Crystal & System & Theory & Structural energy difference relative to the P3m1 form [meV/atom] \\
\hline
moissanite-6H (silicon carbide) & P63mc before relaxation & PBE+D3(BJ) & -0.31 \\